{"compound": "aluminum orthoarsenate", "space_group": "I-4, No. 82", "system": "(100)-oriented surface", "method": "HSE06, with the vacuum from r²SCAN+rVV10", "ionisation potential at the HSE06 level [eV]": 11.47, "electron affinity (EA) from the HSE06 hybrid functional [eV]": 4.83}
{"compound": "ZrAu", "space_group": "P4/mmm, No. 123", "system": "(211)-oriented surface", "method": "r²SCAN+rVV10", "electron work function [eV]": 3.9}
{"compound": "ordered Mg0.2Hg0.4Cd0.4Te", "space_group": "I-4m2, No. 119", "system": "(001)-oriented surface", "method": "r²SCAN", "remark": "may be polar", "surface energy σ [J/m2]": 0.9}
{"compound": "Zr3Zn3O", "space_group": "Fd-3m", "system": "(311) surface", "method": "r²SCAN+rVV10", "surface energy σ [J/m2]": 1.9}
{"compound": "V2Mo2C3", "space_group": "C2/m, No. 12", "method": "GGA-PBEsol", "calculated energy gap [eV]": 0.0}
{"compound": "Y3InO6", "space_group": "R-3", "method": "G0W0 with the Bethe-Salpeter equation (from r²SCAN)", "lowest zero-momentum exciton energy E_X (G0W0/BSE) [eV]": 5.47, "calculated exciton binding energy E_b accounted for in the optical band gap [eV]": 0.41}
{"compound": "Lu6Al2C", "space_group": "Fm-3m, No. 225", "system": "(331)-oriented surface", "method": "r²SCAN+rVV10", "surface energy σ [J/m2]": 1.6}
{"compound": "Bi2Ge2Se5", "space_group": "P-3m1, No. 164", "method": "r²SCAN", "shear modulus of elasticity [GPa]": 19, "elastic modulus (E) [GPa]": 46}